First-principles data

Al₂O₃ on the As-terminated (001) face of In₀.₅Ga₀.₅As, mean line of the regular As atoms inside the In0.5Ga0.5As in a stack
functional: r2SCAN ΔSCF on HSE06 geometries
remark: one small model of the interface; the alloy is an ordered stand-in
difference of the As 3d binding energy from that of gaseous AsH3 (the solid's counted from the valence band maximum of In0.5Ga0.5As, and the gas's from the vacuum level): -8.38 eV

fully strained AlAs epilayer on GaAs(001), mean line of the regular As atoms inside the AlAs in a stack
functional: PBEsol ΔSCF on HSE06 geometries
remark: one small model of the interface; includes this model's interface dipole
difference of the As 3d binding energy from that of gaseous AsH3 (the solid's counted from the valence band maximum of GaAs, and the gas's from the vacuum level): -8.02 eV

Al₂O₃ on the In-terminated (001) face of InAs, mean line of the regular As atoms inside the InAs in a stack
functional: HSE06 ΔSCF
remark: one small model of the interface
difference of the As 3d binding energy from that of gaseous AsH3 (the solid's counted from the valence band maximum of InAs, and the gas's from the vacuum level): -8.62 eV

HfO₂/SiO₂/Si(001), added As atom (bonded to 1 O at 1.83 Å and 2 Si at 2.38 to 2.39 Å; 0.5 Å into the Si from the Si/SiO2 interface at the channel's upper face) at a Si dangling bond (backed by two Si and one O) with As in place of the Si (charge 0; 0.5 Å into the Si from the Si/SiO2 interface at the channel's upper face) in a stack
functional: HSE06 ΔSCF
remark: atoms' shifts narrowly missed their lab check; one small model of the interface
difference of the As 3d binding energy from that of gaseous AsH3 (the solid's counted from the valence band maximum of Si, and the gas's from the vacuum level): -7.34 eV

fully strained In₀.₅Al₀.₅As epilayer on In₀.₅Ga₀.₅As(001), mean line of the regular As atoms inside the In0.5Al0.5As in a stack
functional: PBEsol ΔSCF on HSE06 geometries
remark: one small model of the interface; the alloy is an ordered stand-in; includes this model's interface dipole
difference of the As 3d binding energy from that of gaseous AsH3 (the solid's counted from the valence band maximum of In0.5Ga0.5As, and the gas's from the vacuum level): -8.09 eV